formula, symmetry, system, method, result
chalcopyrite copper gallium telluride, -, (001)-plane biaxial strain: +0.8%, PET-OMAD-S (machine-learned potential), lowest optical phonon at the zone centre (negative if imaginary) 50.48 cm⁻¹
LuMn2AlAs, I4mm, -, SevenNet-0 (machine-learned potential), shear modulus (Hill average) 24.52 GPa; Young's modulus (Hill average) 67.57 GPa; elastic constant C11 110.0 GPa; elastic constant C12 102.1 GPa; elastic constant C13 67.29 GPa; elastic constant C33 134.7 GPa